[optB86b-vdW] Ba2PtZn (R3m, #160): calculated electronic band gap = 0.0 eV
[DFT-PBEsol] GeS4Y5 (I4/m, #87): phonon contribution to the resistivity at T = 300 K along the best-conducting axis = 20.24 μΩ·cm, ratio of the largest to the smallest principal resistivity = 1.11, phonon contribution to the electrical resistivity at 77 K (Ziman formula) = 3.10 μΩ·cm, phonon-limited (1/ρ)(dρ/dT) at T = 300 K = 0.369 % per K, Drude relaxation time at 300 K = 9.7 fs, unscreened plasma energy ħω_p calculated with the PBEsol functional = 4.81 eV
[r2SCAN+rVV10, with independent particles] C4Nb4Ta (C2/m, #12): optical constant k of the film at 193 nm = 2.16, n (film, λ = 193 nm) = 2.19
[strained cells' levels (r2SCAN, without spin-orbit coupling)] BeSb2Sn (I-42d, #122): hole deformation potential = 2.3 eV
[Boltzmann equation in r2SCAN] GeS4Zn2 (I-42m, #121): wave-like tunneling fraction of the lattice thermal conductivity at 300 K from the Boltzmann transport equation with r2SCAN = 0.64 %, ratio of κ_L in the most conductive direction to that in the least conductive at 300 K (Boltzmann transport, r²SCAN) = 1.62, lowest principal lattice thermal conductivity at 300 K from the phonon Boltzmann equation with r2SCAN force constants = 10.40 W/m·K, average phonon linewidth-to-frequency ratio at 300 K from the Boltzmann transport equation with r2SCAN = 1.35 %, mean κ_lat at T = 300 K obtained by solving the phonon Boltzmann equation with r2SCAN force constants = 12.56 W/m·K, mean phonon thermal conductivity κ_ph at 300 K and 20 nm grain size calculated with the r2SCAN functional = 2.21 W/m·K
[DFT-r2SCAN] Al5LaNi2 (Immm, #71): r2SCAN λ⟨ω²⟩ with spin-orbit correction where applied = 155 meV², logarithmic average phonon frequency ω_log in r2SCAN, including any spin-orbit correction = 20.0 meV, μ₀H_c(0 K) = 0 mT
[DFT-r2SCAN] Ca4IrO6 (R-3c, #167), (11-20) surface: valence band maximum below the vacuum level = 3.0 eV
[r2SCAN with the gap of HSE06, with independent particles] YInO3 (Ibca): n_max at 450 nm = 2.02